DFT results

Within r2SCAN, Cs₆Si₄₃H₆ (#155) is found to have a bulk modulus of 59 GPa. Within r2SCAN+rVV10, InGa3N4 (P-43m) is found to have a bulk modulus of 183 GPa. Within r2SCAN, CrAlP₂O₂N₄ (#2) is found to have a bulk modulus of 244 GPa. Within r2SCAN, Ga2IrNb3O12 (P21/c) is found to have a bulk modulus of 229 GPa.